Computed values

DFT (r2SCAN) predicts that the 193Ir Mössbauer resonance in IrCuZn4 (Cmcm, #63) has a quadrupolar splitting for Ir of -0.55 mm/s, an EFG V_zz (Ir) of -3.34 ×10²¹ V/m² and a η of the EFG at Ir of 0.65. DFT (r2SCAN) gives the 193Ir Mössbauer resonance in Sc4IrBi (P2_1/m, #11) a quadrupolar splitting for Ir of -1.60 mm/s, an EFG V_zz (Ir) of -10.4 ×10²¹ V/m² and a η of the EFG at Ir of 0.01. r²SCAN+rVV10 gives the 197Au Mössbauer resonance in FrAgAu2S2 (C2/m, #12) a quadrupolar splitting for Au of -5.36 mm/s, an EFG V_zz (Au) of -50.4 ×10²¹ V/m² and a η of the EFG at Au of 0.13. DFT (r2SCAN) gives the 193Ir Mössbauer resonance in Mg6IrAu5 (Cmmm, #65) a quadrupolar splitting for Ir of 0.56 mm/s, an EFG V_zz (Ir) of 3.36 ×10²¹ V/m² and a η of the EFG at Ir of 0.73. r²SCAN+rVV10 gives the 197Au Mössbauer resonance in NiPdAu2Bi6 (P2_1/c, #14) a quadrupolar splitting for Au of 0.71 mm/s, an EFG V_zz (Au) of 6.52 ×10²¹ V/m² and a η of the EFG at Au of 0.43. DFT (r2SCAN) predicts that the 197Au Mössbauer resonance in AuScSnS3 (Pnma, #62) has a quadrupolar splitting for Au of -4.94 mm/s, an EFG V_zz (Au) of -46.6 ×10²¹ V/m² and a η of the EFG at Au of 0.00. DFT (r2SCAN) predicts that the 197Au Mössbauer resonance in Ba5Au2Sn (I4/mcm, #140) has a quadrupolar splitting for Au of 1.96 mm/s, an EFG V_zz (Au) of 16.3 ×10²¹ V/m² and a η of the EFG at Au of 0.94. DFT (r2SCAN) predicts that the 197Au Mössbauer resonance in La6FeAu2 (P2_1/c, #14) has a quadrupolar splitting for Au of 1.24 mm/s, an EFG V_zz (Au) of 10.6 ×10²¹ V/m² and a η of the EFG at Au of 0.81.